Sr3Au4Cu2 in C2/m, (110) surface, 8.3 Å film | r2SCAN+D3(BJ)-ATM+SOC | vacuum work function 2.99 eV
Ti5In4 in I4/mmm, (110) surface, 14.3 Å film | DFT-PBEsol | vacuum work function 4.50 eV
Fe5PtPdNi3(010) slab in Amm2, orthorhombic, film 5.4 angstroms in thickness | SOGGA | vacuum work function 4.76 eV
BaCa2Mg2Sn2(10-11) slab in R-3m, rhombohedral, film 13.0 angstroms in thickness | DFT-HSE06 | vacuum work function 3.48 eV
CaRh2GaSi(100) slab in I4mm, tetragonal, film 8.2 angstroms in thickness | DFT-r2SCAN | vacuum work function 4.14 eV
Y6Rh5Pd(010) slab in Cmmm, orthorhombic, film 14.4 angstroms in thickness | vdW-DF3-opt2 | vacuum work function 3.71 eV
HfCo4As2(100) slab in P42/mnm, tetragonal, film 7.0 angstroms in thickness | DFT-r2SCAN (remark: doubtful) | vacuum work function 4.66 eV
NiAs-type IrSn(100) slab, film 10.0 angstroms in thickness | DFT-HSE06 | vacuum work function 4.62 eV